| formula | system | theory | remark | E$_{bind}$ to an adjacent Zr vacancy (> 0 for attraction) [eV] | activation energy offset from zirconium self-diffusion by vacancy hopping (migration energy difference minus vacancy binding energy) [eV] |
|---|---|---|---|---|---|
| substitutional Ir on the Zr site in amorphous Zr$_{41}$Si$_{11}$N$_{48}$ | mean over sites | DFT (r2SCAN) | not checked against measurements; a learned potential made the glass; some hops don't start from their lowest state; only 1 site gave a value; sites were chosen for an easy hop of the host's atom | -1.47 | -0.82 |